formula & space group & case & theory & result \\
\hline
Hf$_{4}$CO$_{3}$ & Pm-3m & - & SevenNet-l3i5 (machine-learned potential) & bulk elastic modulus 318 GPa \\
MgIn$_{2}$SnN$_{4}$ & I-42m & lattice parameters set to MgGa$_{2}$SnN$_{4}$ values & HSE & frequency of the lowest Γ-point optical mode (negative values denote imaginary frequencies) 133.0 cm⁻¹ \\
In$_{5}$P$_{2}$AsSb$_{2}$ & I-4m2 & - & PET-MAD-S 1.6 (machine-learned potential) & elastic constant C$_{44}$ 32.65 GPa; ν$_{VRH}$ 0.301; empirical-model Hv 3.719 GPa; longitudinal sound speed in the polycrystalline material 4.027 km s⁻¹; polycrystalline shear wave velocity 2.149 km s⁻¹; Debye temperature Θ$_{D}$ from the average sound velocity 230.7 K \\
LuScN$_{2}$ & C2/m & - & GGA-PBEsol & volume 12.1 Å³ per atom \\